| Formula | Theory | Remark | Result |
|---|---|---|---|
| P63/mcm Ti5Si3(10-10) on F-43m TiPtSn(110) | r²SCAN+rVV10 with HSE06 band edges | this method failed a lab check: a barrier's change between two metals on one substrate | electron barrier 0.833 eV; hole barrier 0.372 eV |
| Ba on a BAs(001) substrate | r²SCAN with HSE06 band edges | this method failed a lab check: a barrier's change between two contacts on one III–V crystal; this method failed a lab check: a barrier's change between two nitrides or other such compounds on Si or Ge | electron barrier 1.42 eV; hole barrier 0.343 eV |
| P42/mnm MoO2(100) on I41/amd Mg2NF(100) | r²SCAN+rVV10 with HSE06 band edges | this method failed a lab check: a barrier's change between two metals on one substrate | electron barrier 2.28 eV; hole barrier 1.39 eV |
| Ru(101̄1)/monolayer MoTe₂ junction | r²SCAN+rVV10 with HSE06 band edges | this method failed a lab check: a barrier's change between two contacts, against spectra | electron barrier 0.821 eV; hole barrier 0.555 eV |
| YSb(100)/ZnSnSb₂(100) stack | r²SCAN+rVV10 with HSE06 band edges | this method failed a lab check: a barrier's change between two metals on one substrate | electron barrier 0.509 eV; hole barrier -0.147 eV |
| AlB2-type YSi₂(101̄0)/BaSrTi₂O₆(110) [perovskite (100)] stack | r²SCAN+rVV10 with HSE06 band edges | this method failed a lab check: a barrier's change between two metals on one substrate | electron barrier 0.265 eV; hole barrier 3.04 eV |
| Ccce AuSn4(110) on R-3m KPrTe2(10-14) | r²SCAN+rVV10 with HSE06 band edges | this method failed a lab check: a barrier's change between two metals on one substrate; 4f levels left out | electron barrier 0.544 eV; hole barrier 1.06 eV |
| Fm-3m Ir(100) on Amm2 KNbO3(010) | r²SCAN+rVV10 with HSE06 band edges | this method failed a lab check: a barrier's change between two metals on one substrate | electron barrier -0.0290 eV; hole barrier 3.32 eV |
| bcc W(110)/LaNbO₄(010) stack | r²SCAN+rVV10 with HSE06 band edges | this method failed a lab check: a barrier's change between two metals on one substrate | electron barrier 0.678 eV; hole barrier 4.58 eV |
| Au(111) on top of Al-ended LiAlO₂(101) (γ-LiAlO2 type) | r²SCAN+rVV10 with HSE06 band edges | - | electron barrier 3.88 eV |
| Im-3m Cs(110) on P63/m LaBr3(10-10) | r²SCAN+rVV10 with HSE06 band edges | this method failed a lab check: a barrier's change between two metals on one substrate | electron barrier 0.539 eV; hole barrier 3.86 eV |
| Ni(111) on top of YVO₄(110) (zircon type) | r²SCAN+rVV10 with HSE06 band edges | - | electron barrier 0.442 eV |